a 2-atom Cu cluster on monolayer MoSe2, unreacted with the surface; r²SCAN+rVV10 (remark: this method missed its lab check); energy of the heaped or upright form less the flat-lying form: 0.01 eV
Y-for-Hf substitution at the (010)-plane 180° ferroelectric domain wall in o-phase (Pca2_1) Hf₀.₅Zr₀.₅O₂, with the tetragonal pattern kept and the polar layers in register, cations ordered in planes that alternate along c, at -2% biaxial strain across the polar axis, charge -1, defect at (0, 0, 0) of the non-polar parent's cell, one defect per 53 Å² of wall, wall moving with oxygen staying in its cation tetrahedron; r²SCAN on r²SCAN+rVV10 geometries (remark: not checked against measurements); clean-wall barrier for an equal wall area: 0.078 eV
Ru(0001) (clean surface), reaction [C5H6O2]H* + HfCp(NMe2)3 → [C5H6O2]Hf(C5H5)(NMe2)2* + HNMe2 (HfCp(NMe2)3 = (cyclopentadienyl)tris(dimethylamido)hafnium) at a full inhibitor layer of acetylacetone (enol) (bound by Hacac → C5H7O2* + ½ H2; 2.5 per nm²), less one molecule per cell,, surface cell area 1.57 nm²; optB88-vdW//r²SCAN+rVV10 (remark: not checked against measurements); saddle-point energy relative to the isolated reactants: -1.01 eV; activation barrier from the adsorbed state: 0.24 eV; reaction energy with the products still adsorbed, referenced to the separated reactants: -1.53 eV; reaction energy from the separated reactants to the separated products: -0.98 eV
hydroxyl-terminated wurtzite ZnO(0001) with bridging OH at a surface density of 5.6 nm⁻², surface O atom (bonded to Zn, and to Zr of the adsorbate; accepting an H bond from O; 0.5 Å above the adsorbate-free surface's top heavy atom) beside the adsorbed product of the step O-H* + Zr(NMe2)4 → O-Zr(NMe2)3* + HNMe2, adsorbed at a surface density of 0.92 × 10¹⁴ per cm²; HSE06 ΔSCF on r²SCAN+rVV10 geometries (remark: its lab check passed, but had no case like this; the slab has an unscreened polarization field; the slab's own field lowers the top's lines by roughly 0.2 eV against the substrate's; the product may have lower forms); O 1s binding energy (referenced to the vacuum level of the adsorbate-free surface, calibrated to one measured line): 532.40 eV; ΔEB(O 1s) relative to the substrate line: -0.71 eV